DFT results

crystal, space group, system, functional, result
Cu3 Pt4 Sb1, I4/mmm, -, r2SCAN, calculated band gap 0.0 eV
Ge1 Li1 Rh1, P4/nmm, -, r2SCAN, volume 17 Å³/atom
S2 Te1 Y4, R-3m, -, r²SCAN+rVV10, "barrier to sliding 10.68 meV/Å²; barrier to sliding, at the harder gap if there are two 10.68 meV/Å²"
Se7 Sn2 Sr3, P2_1/c, -, HSE06, calculated least direct gap 2.39 eV; calculated band gap with spin-orbit coupling 2.25 eV
Ruddlesden–Popper Ba3Sn2O7, -, -, HSE06, bulk modulus in HSE06 125 GPa; shear modulus in HSE06 69 GPa; Young's modulus in HSE06 176 GPa
C1 Hf4 N2, C2/c, -, r2SCAN, volume 14 Å³/atom
Cu2SiTe2Se, Cmc21, interstitial H, "r²SCAN, against HSE06's band edges", "defect's donor level, below the conduction-band bottom 0.82 eV; defect's deepest level, from the nearer band edge 0.19 eV; defect's acceptor level, above the valence-band top 0.19 eV; formation energy of interstitial H⁺ at the valence-band top 1.29 eV"
Mn3 Ni1, Pmm2, -, r2SCAN, volume 13 Å³/atom
Cr5 W4, I4/mmm, -, r2SCAN, bulk modulus 194 GPa
Pb2Mn3O8, C2/m, -, r²SCAN+rVV10, "barrier to sliding 20.38 meV/Å²; barrier to sliding, at the harder gap if there are two 20.38 meV/Å²"
Ti2AlN MAX phase(10-10), -, -, r2SCAN, surface energy 1.9 J/m2
Ca4N2HI, R-3m, -, r²SCAN+rVV10, elongation of the equilibrium shape 1; flatness of the equilibrium shape 1.437; mean surface energy of the equilibrium shape 0.54 J/m²; formation energy of a 5 nm particle -1.094 eV per atom; sphericity of the equilibrium shape 0.84
Ca1 Rh48 W15, Fmm2, -, r2SCAN, density 14.21 g/cm³; energy above competing phases 8 meV/atom; cohesive energy 6.26 eV/atom; states at Fermi level 0.71 per eV per atom
HoAsO4, I41/amd, -, r2SCAN, volume 13 Å³/atom
Ga3 Hf1 Ni12(113), P4/mmm, -, r2SCAN, surface energy 2.1 J/m2
beta-Ga2O3, -, substitutional Ca impurity at the Ga site, the study of a defect in DD-RSH-CAM (with r²SCAN's lattice and size correction), "defect's donor level by DD-RSH-CAM, below the conduction-band bottom 4.51 eV; defect's acceptor level by DD-RSH-CAM, above the valence-band top 1.96 eV; defect's deepest level by DD-RSH-CAM, from the nearer band edge 1.96 eV"